Calculated properties

We ran LDA on F_O (next to 3 Mg and 1 Ti) in tetragonal Mg₂O₄Ti (1 in 16) and found that its net μ_spin per cell is 0.999 Bohr magnetons and its largest single-site spin moment (m_max) is 0.369 Bohr magnetons.